LiAuS (space group Cmcm) by DFT (PBEsol) → directional harmonic mean hole mass ⟨1/mh*⟩⁻¹ 0.554 m₀, VRH shear modulus G 9.51 GPa, polycrystalline Young's modulus (Hill) 25.75 GPa, isotropic Poisson ratio (VRH) 0.353, speed of sound (longitudinal, polycrystalline) 2.468 km s⁻¹
Cd2ICl5 (space group C2) by DFT (PBEsol) (remark: doubtful) → directional harmonic mean hole mass ⟨1/mh*⟩⁻¹ 8.689 m₀
AgBr6Ca2Li (space group R3) by r2SCAN meta-GGA (remark: doubtful) → directional harmonic mean hole mass ⟨1/mh*⟩⁻¹ 3.053 m₀
aluminium tetraoxycarbide (space group I-4) by DFT-LDA → directional harmonic mean hole mass ⟨1/mh*⟩⁻¹ 4.930 m₀
GeHfIrLi (space group F-43m) by DFT-LDA → directional harmonic mean hole mass ⟨1/mh*⟩⁻¹ 0.615 m₀, VRH shear modulus G 78.77 GPa, polycrystalline Young's modulus (Hill) 205.9 GPa, elastic stiffness c11 238.4 GPa, elastic stiffness c12 147.6 GPa
Ba2CdS4Sr (space group P2/m) by DFT (PBEsol) → directional harmonic mean hole mass ⟨1/mh*⟩⁻¹ 0.554 m₀, VRH shear modulus G 22.16 GPa, polycrystalline Young's modulus (Hill) 58.29 GPa, isotropic Poisson ratio (VRH) 0.315, speed of sound (longitudinal, polycrystalline) 4.223 km s⁻¹
Ca2MgTe3 (space group P-3m1) by DFT-LDA → directional harmonic mean hole mass ⟨1/mh*⟩⁻¹ 0.326 m₀
trisodium orthovanadate (space group P-43m) by mBEEF (remark: doubtful) → directional harmonic mean hole mass ⟨1/mh*⟩⁻¹ 7.161 m₀